| Crystal | Case | Method | Remark | Shortest Ti–Si bond length [angstrom] | Longest Ti-Si bond distance [angstrom] | d(Ti–O_ads) [angstrom] |
|---|---|---|---|---|---|---|
| clean C54 TiSi₂(001) surface | surface Ti atom (bonded to 8 Si, and to O of the adsorbate; level with the adsorbate-free surface's top heavy atom; one of 2 alike) beside intact adsorbed acetic acid, coverage 0.64 per nm² | r2SCAN+rVV10 | the thin slab distorts; the surface is metastable, as it has a lower form | 2.55 | 2.92 | 2.29 |